{"compound": "TiSi2(131) surface step SiClI(ad) → SiI(ad) + Cl(ad) (Strukturbericht C54, Si/Ti-terminated, cell edges a < b < c)", "method": "harmonic transition-state theory on optB88-vdW//rev-vdW-DF2", "remark": "the same calculation in rev-vdW-DF2 missed its lab check on barriers; no saddle was found on the path", "log10 of the forward rate coefficient in s⁻¹ at 200 °C": 13.0, "log10 of the forward rate coefficient in s⁻¹ at 300 °C": 13.1, "log10 of the forward rate coefficient in s⁻¹ at 400 °C": 13.1, "base-10 logarithm of the per-site reverse rate constant in s⁻¹ at 300 °C and unit coverages": 7.4}